Simulation summary

Compound; Case; Functional; Remark; Result
amorphous In-Ga oxide (In:Ga = 1:2); "O atom (bonded to 1 In and 3 Ga; 3.48 Å from the defect) at an O vacancy (charge +2; the missing O was bonded to 1 In and 2 Ga; nearest metals Ga at 1.7 Å, Ga at 2.0 Å, In at 2.5 Å, Ga at 3.0 Å and Ga at 3.0 Å)"; LAK on r²SCAN geometries; "such values missed their lab check; a learned potential made the glass"; ¹⁷O quadrupolar coupling constant C_Q 1.51 MHz
a-In–Ga–Zn–O with cation ratio In:Ga:Zn = 1:1:4; "O atom (neighbours Ga at 1.90 Å (which has 4 O), Ga at 1.93 Å (4 O), Zn at 2.04 Å (4 O), In at 2.33 Å (5 O); 3.16 Å from the defect) at an O vacancy (charge 0; the missing O was bonded to 2 In and 2 Zn; nearest metals In at 1.5 Å, Zn at 1.8 Å, Zn at 2.2 Å, Ga at 3.0 Å and In at 3.1 Å)"; HSE06 on r²SCAN geometries; "such values missed their lab check; a learned potential made the glass"; "¹⁷O quadrupolar coupling constant C_Q -2.88 MHz; quadrupolar asymmetry 0.84"
a-InGaO (In:Ga = 1:1); "O atom (bonded to 1 In and 2 Ga; 2.68 Å from the defect) at an O vacancy holding one H (charge -1; as H on metal; the missing O was bonded to 1 In and 3 Ga; nearest metals In at 1.5 Å, Ga at 1.7 Å, Ga at 2.1 Å, Ga at 2.7 Å and Ga at 3.0 Å)"; r²SCAN; "such values missed their lab check; a learned potential made the glass; metals trap two of the electrons, and in HSE06 such forms are almost never as stable as charge +1; includes a lasting rearrangement of the glass"; "¹⁷O quadrupolar coupling constant C_Q 5.00 MHz; quadrupolar asymmetry 0.47"
amorphous In-Ga-Zn oxide (In:Ga:Zn = 2:1:2); "O atom (bonded to 3 In; to 3 In and 1 Zn without the defect; 3.31 Å from the defect) at interstitial H (charge -1; as H on metal; nearest metals Zn at 1.6 Å, In at 2.1 Å, In at 2.6 Å, In at 3.0 Å and In at 3.4 Å)"; HSE06 on r²SCAN geometries; "such values missed their lab check; a learned potential made the glass; usually not the lowest form at this charge"; ¹⁷O quadrupolar coupling constant C_Q 5.37 MHz
amorphous In-Ga-Zn oxide (In:Ga:Zn = 10:1:1); "O atom (bonded to 3 In; 3.74 Å from the defect) at interstitial H (charge +1; as a hydroxyl; nearest metals Zn at 2.5 Å, In at 2.8 Å, In at 2.9 Å, In at 2.9 Å and In at 3.0 Å)"; LAK on r²SCAN geometries; "such values missed their lab check; a learned potential made the glass"; ¹⁷O quadrupolar coupling constant C_Q 5.33 MHz
a-GaZnO (Ga:Zn = 1:5); O atom (bonded to 2 Ga and 1 Zn at 1.81 to 1.95 Å), defect-free, quenched sample 6; r²SCAN; "such values missed their lab check; a learned potential made the glass"; "¹⁷O quadrupolar coupling constant C_Q 5.28 MHz; quadrupolar asymmetry 0.24"
a-InGaO (In:Ga = 3:1); "O atom (bonded to 4 In; 3.57 Å from the defect) at an O vacancy holding one H (charge +1; as H on metal; the missing O was bonded to 4 In; nearest metals In at 1.9 Å, In at 2.3 Å, In at 2.6 Å, In at 2.8 Å and In at 3.3 Å)"; r²SCAN; "such values missed their lab check; a learned potential made the glass"; "¹⁷O quadrupolar coupling constant C_Q -2.71 MHz; quadrupolar asymmetry 0.52"
amorphous In-Ga oxide (In:Ga = 2:1); "O atom (bonded to 2 In and 2 Ga; 3.32 Å from the defect) at an O vacancy (charge +2; the missing O was bonded to 2 In and 2 Ga; nearest metals In at 1.8 Å, Ga at 2.1 Å, In at 2.2 Å, Ga at 2.6 Å and Ga at 3.4 Å)"; HSE06 on r²SCAN geometries; "such values missed their lab check; a learned potential made the glass; includes a lasting rearrangement of the glass"; ¹⁷O quadrupolar coupling constant C_Q 1.60 MHz
a-In–Ga–Zn–O with cation ratio In:Ga:Zn = 3:2:1; "O atom (bonded to 2 Ga and 1 Zn; 3.86 Å from the defect) at interstitial H (charge -1; as H on metal; nearest metals Zn at 1.7 Å, Zn at 1.8 Å, Ga at 3.1 Å, Zn at 3.1 Å and Ga at 3.2 Å)"; HSE06 on r²SCAN geometries; "such values missed their lab check; a learned potential made the glass; usually not the lowest form at this charge"; ¹⁷O quadrupolar coupling constant C_Q 5.20 MHz
amorphous In2O3; "O atom (bonded to 3 In; 3.13 Å from the defect) at interstitial H (charge -1; as H on metal; nearest metals In at 1.9 Å, In at 2.0 Å, In at 2.8 Å, In at 3.3 Å and In at 3.6 Å)"; HSE06 on r²SCAN geometries; "such values missed their lab check; a learned potential made the glass; usually not the lowest form at this charge"; ¹⁷O quadrupolar coupling constant C_Q 5.33 MHz
a-GaZnO (Ga:Zn = 2:1); O atom (bonded to 2 Ga and 2 Zn at 1.81 to 2.31 Å), defect-free, quenched sample 3; HSE06 on r²SCAN geometries; "such values missed their lab check; a learned potential made the glass"; ¹⁷O quadrupolar coupling constant C_Q 3.95 MHz
a-GaZnO (Ga:Zn = 5:1); "O atom (bonded to 3 Ga; 3.92 Å from the defect) at interstitial H (charge +1; as a hydroxyl; nearest metals Ga at 2.3 Å, Ga at 2.3 Å, Ga at 2.5 Å, Ga at 3.3 Å and Ga at 3.3 Å)"; LAK on r²SCAN geometries; "such values missed their lab check; a learned potential made the glass"; ¹⁷O quadrupolar coupling constant C_Q 4.25 MHz